DFT results

formula, space group, theory, result
Cu2MgO4, "I41/a, #88", r2SCAN, C11 248 GPa; C12 74.6 GPa; C13 92.4 GPa; C33 294 GPa; C44 71.0 GPa; C66 51.3 GPa
In6Sc5, "Immm, #71", r2SCAN, C44 50.1 GPa; C55 7.6 GPa; C66 51.6 GPa
Ge3SiZr4, "Pm, #6", r2SCAN, C11 278 GPa; C12 74.8 GPa; C13 73.5 GPa; C22 220 GPa; C23 107 GPa; C33 220 GPa
FSi6Sr10, "I-42m, #121", r2SCAN, C11 71.7 GPa; C12 18.0 GPa; C13 22.5 GPa; C33 52.2 GPa; C44 28.7 GPa; C66 28.7 GPa